DFT results

[r2SCAN+rVV10] CH4 on alpha-Al2O3(1-102) bearing 4.1 singly coordinated OH and 4.1 bridging OH per nm², molecular adsorption, coverage 0.82 nm⁻²: nearest nonbonded approach of adsorbate H to surface Al = 2.95 Å, maximum change in C–H bond length upon adsorption = 0.006 Å